First-principles data

Compound  Space group  Functional  Formation enthalpy [eV per atom]  lab value
Sr2NdSbO6  P2_1/c  r2SCAN  -2.85  -
BiInO3  Pna2_1  HSE06  -1.33  -
NiTi11O24  Immm  HSE06  -2.95  -
Zn4As2Se  I-42d  r2SCAN+rVV10  -0.26  -
HfNbC2  R-3m  PBEsol  -0.83  -
Ac6Sb5F3  P2/c  r2SCAN+rVV10  -2.32  -
Sr9Bi2Te6  P2_1/c  r2SCAN+rVV10  -1.74  -
K3IrSn12  Fm-3  r2SCAN+rVV10  -0.09  -
Zn5Re2N8  P-42m  r2SCAN  -0.08  -
Na12B3N7  P1  r2SCAN  -0.45  -
AlGeTe  P-3m1  r2SCAN+rVV10  -0.33  -
Ti2TaCN2  P6_3/mmc  r2SCAN  -1.45  -
Ti16C5N3  Cm  r2SCAN  -0.99  -
CaMgO2  Pnma  r2SCAN  -2.99  -
Rb2ZnBr4  P2_1/m  r2SCANh  -1.68  -
Te2Se  P-3m1  r2SCAN+rVV10  0.06  -
Bi2Hf24Zr11Ge11O96  P1  r2SCAN  -3.21  -
AlF3  P4/nmm  r2SCAN  -3.85  AlF3 (hexagonal, R-3c): formation enthalpy -1510.4 kJ/mol (298 K)
LiY7Ni7SiF40  P1  r2SCAN+U  -3.44  -
Mg3PN  Pnma  r2SCAN  -0.89  -
W2NiB2  Immm  r2SCAN  -0.46  -
LaAg35  P-6m2  r2SCAN  0.01  -
ZnScGaO4  P2/m  r2SCAN  -2.59  -
Ti2Nb2S5  P6_3/mmc  r2SCAN+rVV10  -1.49  -